- bond scission of adsorbed CH<sub>2</sub>CHCHCHCHCHCC that gives CHCHCHCHCHCHCC* and H* on copper (111): RPBE//rev-vdW-DF2 activation energy (E<sub>a</sub>) relative to the adsorbed reactant state 1.81 eV
- Ru–ring bond cleavage in Ru(cyclo[C(CHCH<sub>3</sub>)CHCHCHCHCH])(CH<sub>2</sub>CHCHCH<sub>2</sub>)* on Ru(0001) to give adsorbed Ru(CH<sub>2</sub>CHCHCH<sub>2</sub>) and adsorbed cyclo[C(CHCH<sub>3</sub>)CHCHCHCHCH]: RPBE//rev-vdW-DF2 (remark: the saddle has no imaginary mode on a rigid slab; the barrier may be too low, as DFT didn't follow the whole path) activation energy (E<sub>a</sub>) relative to the adsorbed reactant state 0.35 eV
- bond scission of adsorbed BHCl<sub>2</sub> that gives BHCl* and Cl* on molybdenum (111): rev-vdW-DF2 (remark: this method missed its lab check; a reactant or product has no intact minimum; further bonds break past the saddle) activation energy (E<sub>a</sub>) relative to the adsorbed reactant state 0.11 eV, transition-state level on the energy profile, with the gas-phase reactant as zero -2.40 eV
- bond scission of adsorbed CH<sub>3</sub>CH<sub>2</sub>CH<sub>2</sub>CH<sub>3</sub> that gives CH<sub>3</sub>CH<sub>2</sub>CH<sub>2</sub>CH<sub>2</sub>* and H* on rhodium (111): rev-vdW-DF2 (remark: this method missed its lab check) activation energy (E<sub>a</sub>) relative to the adsorbed reactant state 0.63 eV, transition-state level on the energy profile, with the gas-phase reactant as zero 0.07 eV
- splitting of chemisorbed PF<sub>2</sub> into adsorbed PF and a fluorine adatom on Si-terminated CoSi<sub>2</sub>(111): r²SCAN+rVV10//rev-vdW-DF2 (remark: the same calculation in rev-vdW-DF2 missed its lab check) activation energy (E<sub>a</sub>) relative to the adsorbed reactant state 0.86 eV
- breakdown of CHNC(CH<sub>3</sub>)NC already adsorbed on iridium (111) into CH<sub>3</sub>CNCH* and CN*: r²SCAN+rVV10//rev-vdW-DF2 (remark: the same calculation in rev-vdW-DF2 missed its lab check) activation energy (E<sub>a</sub>) relative to the adsorbed reactant state 1.68 eV
- the reaction CHCNH2* → CCNH2* + H* on Ni/Si-terminated NiSi(111): r²SCAN+rVV10//rev-vdW-DF2 (remark: the same calculation in rev-vdW-DF2 missed its lab check) activation energy (E<sub>a</sub>) relative to the adsorbed reactant state 1.85 eV, transition-state level on the energy profile, with the gas-phase reactant as zero -1.72 eV
- splitting of chemisorbed C<sub>2</sub>H<sub>6</sub> into adsorbed C<sub>2</sub>H<sub>5</sub> and a hydrogen adatom on Si-terminated NiSi<sub>2</sub>(111): RPBE//rev-vdW-DF2 (remark: the reactant is unbound in this method, so this means little) activation energy (E<sub>a</sub>) relative to the adsorbed reactant state 1.79 eV
- CH<sub>3</sub>CH* dissociation to CH<sub>3</sub>C* and H* on the Mo/N termination of β-Mo<sub>2</sub>N(001): RPBE//rev-vdW-DF2 activation energy (E<sub>a</sub>) relative to the adsorbed reactant state 0.04 eV
- OH_ads → H_ads + O_ads on θ-CuAl<sub>2</sub>(001), Al-terminated: optB88-vdW//rev-vdW-DF2 (remark: the same calculation in rev-vdW-DF2 missed its lab check) activation energy (E<sub>a</sub>) relative to the adsorbed reactant state 0.70 eV
- the reaction SiIN(C(CH3)(NCH3))(CH3)* → Me-amd* + SiI* on Ni-terminated δ-Ni2Si(100) (axes b < a < c), Me-amd: N,N'-dimethylacetamidinate: r²SCAN+rVV10//rev-vdW-DF2 (remark: the same calculation in rev-vdW-DF2 missed its lab check; an adsorbate has partly split) activation energy (E<sub>a</sub>) relative to the adsorbed reactant state 0.76 eV